Calculations on an N atom (in C8H24N4Ta; bonded to 2 C and Ta; one of 3 alike) of reacted Ta(NMe2)5 (split into C8H24N4Ta (on Mo and O) and C2H6N (on Mo)) on Mo(110) with half a monolayer of O adsorbed at three-fold hollows in a (2×1) pattern (surface concentration Γ = 0.89 nm⁻²) with r²SCAN+rVV10 (remark: other products may be lower) yield a shortest N–C bond of 1.45 Å, a maximum bond distance r_max(N–C) of 1.46 Å, a r(N-Ta) of 2.01 Å and a height above the topmost non-hydrogen atom of the adsorbate-free surface of 2.5 Å.
With r²SCAN+rVV10, we obtain for an N atom (bonded to 3 C and Ni; one of 2 alike) of gaseous bis(1-dimethylamino-2-methyl-2-propoxo)nickel (Ni(dmamp)2) (in the isolated-molecule limit) a shortest N–C bond of 1.48 Å, a maximum bond distance r_max(N–C) of 1.50 Å and a r(N-Ni) of 1.92 Å.